First-principles data

Q: What does PBE give for Sc3Ga2AlN6 (Cm, No. 8) (P = 4 GPa)?
A: The hole effective mass m_h* harmonically averaged over directions is 0.602 m_e.

Q: What does PBE give for hexagonal close-packed potassium (remark: without LO-TO splitting)?
A: The maximum zone-center phonon frequency (no LO-TO splitting) is 74 cm-1.